| Crystal | Case | Method | Remark | Result |
|---|---|---|---|---|
| a Si vacancy near the interface of SiO2 on Si(001) (model 3) | 3.3 Å into the Si from interface 2, at a site bonded to 4 Si | r2SCAN meta-GGA | one site in one model; one charge is only metastable; the defect moves or rebonds away from this site; a nearby site is lower; a lower state of another sort isn't counted; includes a wider rearrangement of the stack; the same calculation in HSE06 missed its lab check | transition level above valence band of Si (+1/0) -0.11 eV |
| gaseous V(OMe)2 | name: dimethoxovanadium | ωB97M-V//ωB97X-D3(BJ) | not checked against measurements | vertical ionization energy 7.27 eV; adiabatic ionization energy 7.09 eV; vertical electron affinity 0.30 eV; adiabatic electron affinity 0.37 eV; anion vertical detachment energy 0.36 eV |
| 3C-SiC crystal (F-43m) with 3.0×10²¹ aluminum atoms per cubic centimeter incorporated on 6.25% of its carbon sites | periodic array of neutral dopants, at the undoped r2SCAN lattice, no spin-orbit coupling | HSE06 on r2SCAN geometries | not checked against measurements; one dopant per cell can't show mixed charge states | number of free carriers per dopant in the host's bands 0.00 |
| LaAlO3 in the amorphous state | reaction La-O + HF → La-F + H-O of one molecule with one La-O bond, lowest found in a search over such bonds | r2SCAN on r2SCAN+rVV10 geometries | the same calculation in r2SCAN+rVV10 missed its lab check on reaction energies; a learned potential made the glass; the search is unsure in glasses with a metal; the attacked bond doesn't fully break | reaction energy (from the free gas and the empty glass, negative if favourable) -2.44 eV |
| phosphosilicate glass (PSG) with P:Si = 1:8 (Si32P4O74 model) | one Xe atom, at one cell's bottleneck, in a ring of 11 Si, 1 P and 12 O atoms, centred 2.09 Å from the nearest atom of the undisturbed glass, closest contact Xe to O 2.76 Å, at the transition state | r2SCAN+rVV10 | the glass is a bond-switching model | harmonic wavenumber of the guest with the glass held still (highest mode) 140 cm-1; harmonic wavenumber of the guest with the glass held still (2nd highest mode) 80 cm-1 |
| SiMe2Cl2 adsorbed on bare α-Al2O3(0001) | coverage 0.73 per nm², reacted: split into SiC2H6Cl (on O) and Cl (on Al), 1 Si-Cl bond opened | r2SCAN+rVV10 | not checked against measurements; other products may be lower | reactive adsorption energy from the gas (negative if exothermic) -2.11 eV |
| gas-phase dissociative electron attachment e⁻ + Nb(OEt)2 → Nb(OEt) + OEt⁻ | - | r2SCAN-D4//ωB97X-D3(BJ) | not checked against measurements | thermochemical threshold energy at 0 K 3.41 eV |
| vacancy-compensated Sr-doped HfO2 (monoclinic, P21/c) with 3.12% Sr on cation sites and 1.56% vacancies on O sites | clamped to the polar phase's (001) plane at +1% biaxial strain, in its own lowest orientation, one quasi-random Hf31SrO63 cell | DFT-LDA | not checked against measurements | mean static permittivity (at fixed strain) 18.0; static permittivity normal to the film (at fixed strain, with its long axis along the film's normal and its twofold axis in the film's plane) 15.0; mean optical permittivity 4.95; lowest principal static permittivity (at fixed strain) 14.7; middle principal static permittivity (at fixed strain) 19.4; highest principal static permittivity (at fixed strain) 19.9 |